DFT results

LC-ωPBE + transition-state theory with a kT/h prefactor predicts that an N dangling bond (backed by three Ga) near the interface of Al2SiO5 on GaN(0001) (1.1 Å into the GaN from interface 2, the N face, (000-1), of GaN against Al2SiO5, total charge 0, reaction: among the atoms of N• + H2, a step that breaks N-H and forms N-H) (remark: one path at one site in one model; a more direct path may be much lower; the dangling bond's spin starts on another atom; not checked against measurements) has a base-10 logarithm of the zero-point-corrected forward rate in s⁻¹ at 125 °C of 3.0, a base-10 logarithm of the zero-point-corrected forward rate in s⁻¹ at 400 °C of 7.3, a log10 of the ZPE-corrected reverse rate constant in s⁻¹ at 125 °C of 3.0 and a log10 of the ZPE-corrected reverse rate constant in s⁻¹ at 400 °C of 7.3.

scalar-relativistic r2SCAN predicts that an isolated pair of neutral He and O atoms (lowest electronic state found, spin-unrestricted) has a N↑ − N↓ at 1.2 Å separation of 0.00, a N↑ − N↓ at 1.3 Å separation of 2, a N↑ − N↓ at 1.4 Å separation of 2, a N↑ − N↓ at 1.5 Å separation of 2, a N↑ − N↓ at 1.6 Å separation of 2 and a N↑ − N↓ at 1.8 Å separation of 2.

ωB97M-V//ωB97X-D3(BJ) gives gaseous SbH2(NH2) (name: amidodihydridoantimony) a cation relaxation energy (E_relaxed − E_neutral geometry) of -1.03 eV.

ωB97M-V//ωB97X-D3(BJ) predicts that the breakup of free GeH(OH)3⁺ into the OH⁺ fragment ion and its neutral partner GeH(OH)2 (remark: not checked against measurements) has a dissociation energy at 0 K of 6.74 eV.

B3LYP-D4/C-PCM predicts that the second intermediate in the aqueous cleavage of the Si-O bond of Si(OH)3-OSi(OH)F2 (a cluster model of SiO2) by acid hydrolysis with H3O⁺ (3 further explicit waters, etchant at 1 mol/L, associative path; at this point: adduct) has a Si–O(leaving group) distance of 1.981 Å.

r2SCAN-D4//ωB97X-D3(BJ) gives gaseous Ga(SH)3 (name: tris(sulfanyl)gallium) (remark: not checked against measurements) a vertical IP of 9.32 eV, an adiabatic ionisation potential (AIP) of 9.19 eV, an adiabatic electron affinity E_ea of 1.14 eV and a vertical detachment energy of the anion of 2.19 eV.

r2SCAN+rVV10 predicts that Cu_4 cluster on α-cristobalite SiO2(101) with 4.9 single silanols per nm² (lowest heaped or upright form) has a shortest Cu-Cu distance in the cluster of 2.25 Å, a distance to the nearest surface O atom of 2.01 Å, a net Bader charge of the cluster of 0.06 e, a Σm_Hirshfeld over the cluster atoms (spin only) of 0.0 μB and a cluster/support interaction energy with the isolated cluster kept at its adsorbed geometry (positive for attraction) of 2.03 eV.

r2SCAN+rVV10 + spin-orbit coupling predicts that an extra Cl atom on the surface of free-standing pentagonal monolayer PdSe2 (remark: such values missed their lab check) has a donor level (0/+) above E_v of -0.23 eV, a donor level (0/+) below E_c of 1.84 eV, a Fermi-level position of the +1/0 charge-state transition, with the vacuum level as zero of -5.84 eV, an acceptor level (-/0) above E_v of 1.07 eV, an acceptor level (-/0) below E_c of 0.53 eV and a Fermi-level position of the 0/-1 charge-state transition, with the vacuum level as zero of -4.53 eV.

r2SCAN+rVV10 predicts that the reaction Ru(EtCp)(dmpd) → C14H19Ru* + H* (by C-H scission; Ru(EtCp)(dmpd) = (2,4-dimethylpentadienyl)(ethylcyclopentadienyl)ruthenium) at a full inhibitor layer of butanethiol (bound by BuSH → C4H9S* + ½ H2; 5.7 per nm²), less one molecule per cell, on Ru(0001) (clean surface) (1.57 nm² cell) has a reacting C-H distance at the transition state of 1.72 Å, a reacting H-Ru distance at the transition state of 1.75 Å and a reacting C-Ru distance at the transition state of 2.37 Å.

r2SCAN ΔSCF on r2SCAN+rVV10 geometries predicts that a C atom (bonded to 3 H and C) of intact adsorbed acetic acid on bare Mo(110) (coverage 0.89 per nm²) has a C 1s core-level binding energy (CLBE, Fermi-level reference, aligned to one measured peak) of 285.10 eV.

DD-r2SCAN gives P_O in zinc monoxide (ZnO) (in its lowest form at each charge) (remark: not checked against measurements) an algebraically smallest eigenvalue of P_ij, the elastic dipole tensor, in the -1 charge state with E_F at the valence-band edge (positive if the crystal expands) of 12.8 eV, an elastic dipole tensor, middle principal component, q = -1, E_F at VBM, positive if the defect expands the lattice of 12.8 eV and a maximum principal elastic dipole, charge -1, E_F − E_VBM = 0 (positive for expansion) of 13.5 eV.

scalar-relativistic LDA gives an isolated neutral Cs–Pt atom pair (lowest electronic state found, relative to the separate atoms) (remark: not checked against measurements; lacks spin-orbit coupling, which matters here) an interaction potential at an internuclear distance of 2 Å of -1.090 eV, an interaction potential at an internuclear distance of 2.2 Å of -3.078 eV and an interaction potential at an internuclear distance of 2.4 Å of -3.575 eV.

DFT (r2SCAN) gives the Σ33 (441)[1-10] symmetric tilt grain boundary in rock-salt TiN (remark: not checked against measurements) a grain boundary energy per unit area of 2.322 J/m2 and an excess volume per unit area of 0.43 Å.

HSE06 + Boltzmann transport with a constant relaxation time predicts that Ba2Ge4Ir4Mg (space group Cmcm) (r2SCAN structure, axes b < a < c) (remark: the same calculation in r2SCAN missed its lab check on Hall coefficients for a constant mean free path; a component's sign depends on the scattering that is assumed; so anisotropic that a polycrystal's value can lie far from the mean) has an ordinary R_H (B ∥ a, B → 0, 295 K) of 0.097 ×10⁻¹⁰ m³/C, a 295 K ordinary Hall coeff. (low field, B along b, − for electrons, + for holes) of -3.77 ×10⁻¹⁰ m³/C, a weak-field ordinary Hall constant at 295 K for a c-axis field (positive if hole-like) of 10.8 ×10⁻¹⁰ m³/C and a direction-averaged ordinary low-field Hall coefficient R_H at 295 K (negative for electrons) of 2.38 ×10⁻¹⁰ m³/C.

DFT (PBEsol) gives CsCl-type AuMg an a-axis lattice constant of 3.258 Å. In experiments on it, a = 3.266 Å (CsCl type (B2)).

rev-vdW-DF2//r2SCAN+rVV10 predicts that the reaction [C4H10O3P]* + MoO2Cl2 → Cl* + [C4H10O3P]MoO2Cl* at a full inhibitor layer of butylphosphonic acid (bound by BuPO3H2 → PC4H10O3* + ½ H2; 5.4 per nm²), less one molecule per cell, on Cu(111) (clean surface) (1.48 nm² cell) (remark: not checked against measurements; the reference layer relaxed to a lower form; the top may be a constrained point on the way into the layer) has an E_TS relative to the separated reactants of 0.24 eV.